Q: What does DFT (r2SCAN) give for tetragonal NpBe4N4 (I4/m, #87)?
A: The heat of formation is -1.22 eV/atom.

Task: estimate the r²SCAN+rVV10 result for trigonal Be2ScCN (P3m1, #156).
Answer: heat of formation -0.99 eV/atom

Task: estimate the DFT (r2SCAN) result for trigonal Th2CuSmN4 (P-3m1, #164).
Answer: heat of formation -1.43 eV/atom

Task: estimate the DFT (r2SCAN) result for LuSeF (I4/mmm).
Answer: heat of formation -3.07 eV/atom

Task: estimate the r²SCAN+U result for CsCoFeO4 (C2).
Answer: heat of formation -1.43 eV/atom

Task: estimate the r²SCAN+U result for orthorhombic trititanium pentoxide (Cmc2_1, #36).
Answer: heat of formation -3.22 eV/atom
Measurements on Ti3O5 (C2/m) find a formation enthalpy of -2459.4 kJ/mol (298 K).

Task: estimate the DFT (r2SCAN) result for tetragonal Ag7Ti2Li9 (P4mm, #99).
Answer: heat of formation -0.11 eV/atom

Task: estimate the r²SCAN+rVV10 result for monoclinic Pd3Se3SCl2 (Cm, #8).
Answer: heat of formation -0.45 eV/atom

Task: estimate the r²SCAN+rVV10 result for NaNb3Se6 (P-62m).
Answer: heat of formation -1.10 eV/atom

Task: estimate the r²SCAN+U result for triclinic TiFe3O6 (P-1, #2).
Answer: heat of formation -2.12 eV/atom

Task: estimate the DFT (r2SCAN) result for orthorhombic PtMgSi (Pnma, #62).
Answer: heat of formation -0.77 eV/atom

Task: estimate the DFT (PBE) result for trigonal W3SbS4Br (P31m, #157).
Answer: heat of formation -0.46 eV/atom